DFT results

monoclinic AuS (C2/m, no. 12) was studied in r2SCAN with the gap of HSE06, with independent particles, where its 193 nm k value of the film equals 1.81 and its real part of the film's complex refractive index at 193 nm equals 2.39. Within r2SCAN, with independent particles, BaRe2Os2B4 (P-4) is found to have a 193 nm k value of the film of 1.91, a real part of the film's complex refractive index at 193 nm of 1.85 and a thickness giving an optical density (OD) of 3 at a wavelength of 193 nm of 56 nm.